We ran r2SCAN on a single oxygen vacancy near the interface between (100)-oriented orthorhombic Hf0.5Zr0.5O2 and the amorphous SiO2 beneath it (in o-Hf0.5Zr0.5O2, 1.8 Å away from interface 2) (remark: one site in one model; the same calculation in HSE06 missed its lab check) and found that its transition level above valence band of orthorhombic Hf0.5Zr0.5O2 (+2/+1) is 3.05 eV, its transition level above valence band of orthorhombic Hf0.5Zr0.5O2 (+1/0) is 3.29 eV and its transition level above valence band of orthorhombic Hf0.5Zr0.5O2 (0/-2) is 4.13 eV.